formula, symmetry, functional, result
hexagonal Hf3C2As, "P63/mmc, hexagonal", PBEsol, volume 14.3 Å³ per atom
cubic BiIrY, "F-43m, cubic", anisotropic Eliashberg theory in PBEsol, superconducting temperature by anisotropic Eliashberg theory 1.0 K